Calculated properties

[r2SCAN meta-GGA] TiVC2 [R-3m]: r2SCAN electron-phonon resistivity at 300 K in the lowest-resistivity direction, including any SOC correction = 24.69 μΩ-cm
[r2SCAN meta-GGA] Ba3 Ni1 O4 [No. 161]: heat of formation = -2.4 eV/atom